compound; space group; functional; result
monoclinic Ce2 Cs2 Hf1 Se6; C2/m, no. 12; r2SCAN+rVV10 shifted to the HSE06 gap; "onset of direct absorption at 1 per μm 2.99 eV; theoretical onset above band gap 0.34 eV; onset of direct absorption at 10 per μm 4.75 eV; direct absorption at 589 nm 0.00 per μm; efficiency of an ideal solar cell 0.5 μm thick by direct absorption 3.3 %"
monoclinic Cu1 Ge3 Sc3; C2/m, no. 12; DFT (r2SCAN); states at the Fermi level 0.46 per eV per atom
tetragonal Ca1 Pt4 Si4 Y1; P4mm, no. 99; DFT (r2SCAN); "electrons per atom (filled shells, Y 4d) 2.2; band centre from the Fermi level (filled shells, Y 4d) -2.98 eV; electrons per atom (filled shells, Pt 5d) 9.0; band centre from the Fermi level (filled shells, Pt 5d) -4.54 eV; electrons per atom (filled shells, Si 3p) 3.0; band centre from the Fermi level (filled shells, Si 3p) -4.27 eV"
cubic Co4 Si4 Sr3; I-43m, no. 217; DFT (r2SCAN); "log moment slope with log volume 7.16; hydrostatic bulk modulus 71.9 GPa"
La2Pt4AuP3; P-4m2; DFT (r2SCAN); "states at the Fermi level per eV per atom of its element (La 5d) 0.50; states at the Fermi level per eV per atom of its element (La 4f) 0.11; states at the Fermi level per eV per atom of its element (Pt 5d) 0.40; states at the Fermi level per eV per atom of its element (Au 5d) 0.095; states at the Fermi level per eV per atom of its element (P 3p) 0.45"
tetragonal Co2 Ga1 Mn1 N1; P4/mmm, no. 123; DFT (r2SCAN); "nearest neighbours (Co–N) 1.88 Å; nearest neighbours (Mn–N) 1.92 Å; nearest neighbours (Mn–Ga) 2.67 Å"
monoclinic Ge2 S3 Sc6 Si1; C2/m, no. 12; DFT (r2SCAN); "plasma frequency 2.82 eV; rms Fermi velocity 5.37 ×10⁵ m/s; resistivity times mean free path 34.7 ×10⁻¹⁶ Ω m²; lowest plasma frequency 2.42 eV; highest plasma frequency 3.05 eV; resistivity times mean free path along best axis 29.6 ×10⁻¹⁶ Ω m²"
PuIr6Si4; P-6m2; DFT (r2SCAN); resistivity times mean free path along worst axis 52.1 ×10⁻¹⁶ Ω m²
trigonal Mg1 O6 Ru2; P-31m, no. 162; DFT (r2SCAN); "electron density of states mass 3.6 m_e; effective density of conduction states at 300 K 1.7e+20 per cm³; distance to the next conduction band of its spin 0.01 eV; hole mass 2.4 m_e; hole density of states mass 6.8 m_e; effective density of valence states at 300 K 4.4e+20 per cm³"
hexagonal Mn1 Zn3; P63/mmc, no. 194; r2SCAN + spin-orbit coupling; "magnetic anisotropy constant -0.056 MJ/m³; magnetic anisotropy energy -0.020 meV per magnetic atom; spin magnetisation 0.73 T"
orthorhombic Ag1 In3 La2; Pmm2, no. 25; DFT (r2SCAN); volume 27.6 Å³ per atom
AgPd(IO3)3; P-1; r2SCAN shifted to the HSE06 gap; "refractive index at long wavelengths 2.08; electronic permittivity 4.34; refractive index at 589 nm 2.15; birefringence at long wavelengths 0.139; birefringence at 589 nm 0.155; Abbe number 20"